{"formula": "Na2Fe2OSe2", "sg": "I4/mmm", "case": "at 300 K", "xc": "r²SCAN", "50% quantile of the κL-weighted phonon frequency distribution [cm-1]": 66, "90% quantile of the κL-weighted phonon frequency distribution [cm-1]": 149}
{"formula": "SrTiO3 (strontium titanate)", "sg": "P21/m", "xc": "r²SCAN", "Frohlich constant for electrons": 6.96, "αh": 4.95, "polaronic binding energy of a hole [meV]": 338, "mean longitudinal optical phonon energy [meV]": 64}
{"formula": "tetragonal lanthanum oxyfluoride", "case": "at 600 K", "xc": "r²SCAN", "third-order force as a percentage of the second-order force for classical thermal displacements": 20, "percent 4-phonon contribution to τ⁻¹ of heat-carrying phonons": 13, "coherence contribution to lattice thermal conductivity in percent": 9}
{"formula": "Al1 P1 Pt5", "sg": "P4/mmm", "xc": "PBEsol + SOC", "ħω_p,a [eV]": 2.6, "ħω_p,c [eV]": 3.3}
{"formula": "Se1 Sn1 Te1", "sg": "C2/m", "xc": "r2SCAN+rVV10", "first moment of the normalized tin partial phonon density of states [cm-1]": 117, "first moment of the normalized tellurium partial phonon density of states [cm-1]": 98, "first moment of the normalized selenium partial phonon density of states [cm-1]": 130}
{"formula": "TlSc(SO4)2", "sg": "P-3m1", "xc": "r²SCAN", "remark": "has imaginary modes", "ε_inf": 2.78, "index of refraction": 1.67, "refractive index anisotropy (Δn)": 0.020, "below-bandgap Fresnel reflectance": 0.063, "electronic polarizability αe [Å³ per formula unit]": 17.0, "max. polar LO freq. [cm-1]": 1275}
{"formula": "Al1 Cr1 Mg1 S4", "sg": "Imma", "case": "at 300 K", "xc": "r²SCAN", "lattice contribution to the thermal conductivity [W/m·K]": 15, "phonon thermal conductivity of the isotopically pure crystal [W/m·K]": 15, "lattice contribution to the thermal conductivity with 100 nm grains [W/m·K]": 7.4, "lattice heat diffusivity [mm²/s]": 7.7, "volumetric heat capacity at constant volume [MJ/(m³ K)]": 1.91, "Cv-weighted anharmonic phonon linewidth as % of frequency": 0.78}
{"formula": "Ca6 O8 Pt1", "sg": "Fm-3m", "case": "hole carriers", "xc": "HSE06 + SOC", "thermopower S with 1e+18 carriers/cm³ at 600 K [μV K⁻¹]": 773, "thermopower S with 1e+19 carriers/cm³ at 600 K [μV K⁻¹]": 575, "thermopower S with 1e+20 carriers/cm³ at 600 K [μV K⁻¹]": 376, "thermopower S with 1e+21 carriers/cm³ at 600 K [μV K⁻¹]": 174}
{"formula": "SrZnPF", "sg": "P4/nmm", "xc": "r²SCAN", "averaged Sr self-IFC [N/m]": 102, "averaged Zn self-IFC [N/m]": 82, "averaged P self-IFC [N/m]": 119, "averaged F self-IFC [N/m]": 81}
{"formula": "TaW", "sg": "Pm-3m", "xc": "r²SCAN", "total e–ph coupling constant": 0.46, "partial λ of the lowest three phonon branches relative to λ_tot [%]": 65, "superconducting Tc [K]": 0.60, "anisotropic Tc [K]": 0.76, "Tc^McMillan [K]": 0.73, "Tc (Allen-Dynes) [K]": 0.74}
{"formula": "Ag3 Cu3 P2 S8", "sg": "P1", "case": "at 300 K", "xc": "r²SCAN", "phonon thermal conductivity along the a axis [W/m·K]": 0.61, "lattice contribution to the b-axis thermal conductivity [W/m·K]": 0.55, "lattice thermal conductivity κl in the c direction [W/m·K]": 0.64}
{"formula": "Ba3 Se1 Te2", "sg": "P-3m1", "case": "at 600 K", "xc": "r2SCAN+rVV10", "third-order force as a percentage of the second-order force for classical thermal displacements": 29, "percent 4-phonon contribution to τ⁻¹ of heat-carrying phonons": 23, "coherence contribution to lattice thermal conductivity in percent": 6}